First-principles data

Compound & Space group & Functional & Remark & ΔH_mix relative to HfO2 (P42/nmc) and TiO2 (P42/nmc) [meV/atom] \\
\hline
ordered Hf0.75Ti0.25O2 & I-42m, #121 & MACE-MPA-0 (machine-learned potential) & doubtful: the cell and its end members may not have kept one structure & -34.50 \\
ordered Hf0.25Ti0.75O2 & I-42m, #121 & DFT-PBE & doubtful: it includes the strain energy of another functional's geometry & -11.29 \\